{"compound": "hydrogen-passivated Si0.5Ge0.5(100)-(2×1) surface with a single H on every dimer atom", "system": "bis(cyclopentadienyl)ruthenium adsorbed, surface cell area 1.22 nm², p = 10 Pa", "method": "transition-state theory on r2SCAN+rVV10", "remark": "not checked against measurements; one random arrangement of the alloy", "log10 θ_eq of the intact molecule at 250 °C, neglecting reactions": -7.5}